Relaxed structures from a DFT study of these cases:
- the reaction Li* + F* + NH3(g) → Li(NH2)* + HF(g) at a top Li atom (originally bonded to 5 F) on LiF(100)
- the reaction Li(NH2)* → Li vacancy + Li(NH2)(g) at a top Li atom (originally bonded to 5 F) on LiF(100)
- the reaction Li* + F* → Li vacancy + LiF(g) at a top Li atom (originally bonded to 5 F) on LiF(100)
- the reaction Li* + F* + NH3(g) → Li vacancy + Li(NH2)(g) + HF(g) at a top Li atom (originally bonded to 5 F) on LiF(100)
- the etch reaction LiF(s) + NH3(g) → Li(NH2)(g) + HF(g) of bulk LiF (Fm-3m)
- a top Li atom (originally bonded to 5 F) carrying 1 NH2 (the surface has 1 F fewer) on LiF(100)

They can include metastable forms and reference structures, such as a clean host or a free molecule. Learned potentials proposed many of the starting structures, and made any amorphous part.

A slab (74 F, 2 H, 75 Li and 1 N atoms), relaxed in r2SCAN+rVV10 with the first 60 atoms held:
152
Lattice="11.5842 0 0 -5.4514 10.2214 0 0 0 27.5" pbc="T T F"
F 0 0 6
F 2.726 0.682 6
F 5.452 1.363 6
F 8.177 2.044 6
F -0.681 2.726 6
F 2.045 3.407 6
F 4.77 4.088 6
F 7.496 4.77 6
F -1.363 5.451 6
F 1.363 6.133 6
F 4.089 6.814 6
F 6.814 7.496 6
F -2.044 8.177 6
F 0.682 8.859 6
F 3.407 9.54 6
Li 7.155 0.34 6.057
Li 9.881 1.022 6.057
Li 1.022 1.703 6.057
Li 3.748 2.385 6.057
Li 6.473 3.066 6.057
Li 9.199 3.748 6.058
Li 0.341 4.429 6.057
Li 3.066 5.111 6.057
Li 5.792 5.792 6.057
Li -3.066 6.473 6.057
Li -0.341 7.155 6.058
Li 2.385 7.836 6.057
Li 5.111 8.518 6.057
Li -3.748 9.199 6.057
Li -1.022 9.881 6.058
Li 0 0 7.998
F 7.155 0.341 8.009
Li 2.725 0.681 7.998
F 9.881 1.022 8.008
Li 5.451 1.363 7.999
F 1.023 1.704 8.008
Li 8.177 2.044 7.998
F 3.748 2.385 8.009
Li -0.682 2.725 7.998
F 6.474 3.067 8.008
Li 2.044 3.407 7.998
F 9.2 3.748 8.008
Li 4.77 4.088 7.998
F 0.341 4.429 8.008
Li 7.495 4.77 7.998
F 3.067 5.111 8.009
Li -1.363 5.451 7.998
F 5.793 5.792 8.008
Li 1.363 6.133 7.998
F -3.066 6.474 8.008
Li 4.088 6.814 7.998
F -0.34 7.155 8.008
Li 6.814 7.495 7.998
F 2.385 7.837 8.009
Li -2.045 8.177 7.998
F 5.111 8.518 8.008
Li 0.681 8.858 7.998
F -3.747 9.199 8.008
Li 3.407 9.54 7.998
F -1.022 9.881 8.008
Li 7.152 0.342 9.997
F 2.728 0.686 9.996
Li 9.878 1.018 9.991
F 5.449 1.371 10.002
Li 1.019 1.699 9.989
F 8.171 2.046 9.995
Li 3.747 2.386 9.998
F -0.682 2.722 9.984
Li 6.472 3.067 9.997
F 2.046 3.407 9.994
Li 9.201 3.747 9.987
F 4.77 4.089 10
Li 0.339 4.43 9.988
F 7.494 4.77 9.994
Li 3.068 5.111 9.998
F -1.362 5.455 9.984
Li 5.793 5.791 9.998
F 1.369 6.131 9.995
Li -3.063 6.478 9.989
F 4.092 6.806 10.001
Li -0.338 7.159 9.991
F 6.813 7.491 9.996
Li 2.389 7.835 9.997
F -2.043 8.183 9.989
Li 5.109 8.512 9.996
F 0.682 8.861 9.993
Li -3.748 9.199 9.993
F 3.406 9.537 9.993
Li -1.02 9.886 9.996
F 6.131 10.216 9.989
F 7.153 0.345 11.978
Li 2.72 0.68 11.992
F 9.875 1.016 11.97
Li 5.447 1.374 12.018
F 1.01 1.692 11.961
Li 8.176 2.042 11.989
F 3.746 2.406 12.006
Li -0.688 2.72 11.974
F 6.461 3.085 12.005
Li 2.021 3.4 11.98
F 9.207 3.744 11.957
Li 4.77 4.088 11.986
F 0.333 4.433 11.957
Li 7.52 4.777 11.98
F 3.079 5.092 12.006
Li -1.356 5.458 11.974
F 5.794 5.771 12.006
Li 1.364 6.134 11.989
F -3.054 6.485 11.961
Li 4.093 6.804 12.021
F -0.335 7.161 11.97
Li 6.82 7.496 11.991
F 2.387 7.832 11.978
Li -2.038 8.185 11.984
F 5.114 8.51 11.978
Li 0.683 8.863 11.991
F -3.748 9.199 11.975
Li 3.405 9.535 11.99
F -1.025 9.888 11.978
Li 6.127 10.214 11.984
Li 7.146 0.345 13.932
Li 9.867 1.016 13.925
Li 0.98 1.693 13.917
F 1.941 3.38 13.944
Li 9.226 3.754 13.913
Li 0.314 4.423 13.913
F 7.599 4.797 13.943
Li -3.024 6.485 13.917
Li -0.328 7.161 13.925
Li 2.394 7.832 13.932
Li 5.109 8.509 13.932
Li -3.747 9.199 13.93
Li -1.02 9.89 13.932
F 2.705 0.679 13.99
F 5.448 1.357 13.992
F 8.18 2.048 13.986
Li 3.643 2.391 13.954
F -0.71 2.716 13.972
Li 6.556 3.12 13.952
Li 2.984 5.056 13.953
F -1.334 5.461 13.973
Li 5.897 5.786 13.954
F 1.36 6.13 13.986
F 4.092 6.821 13.992
F 6.835 7.498 13.99
F -2.034 8.183 13.984
F 0.686 8.857 13.987
F 3.403 9.542 13.986
F 6.122 10.215 13.984
N 4.77 4.089 14.617
H 4.956 3.335 15.283
H 4.584 4.843 15.283

A molecule (2 H, 1 Li and 1 N atoms), relaxed in r2SCAN+rVV10:
4
pbc="F F F"
Li 1.16 1.122 0.008
N -0.086 -0.084 0
H -0.945 -0.093 -0.541
H -0.129 -0.946 0.533
